DFT results

- CuCo2Nb (I4/mmm): DFT-PBEsol (remark: without LO-TO splitting) top optical phonon 242 cm-1
- C16H6S6 (C2/c): r2SCAN+D3(BJ) (remark: without LO-TO splitting) top optical phonon 3243 cm-1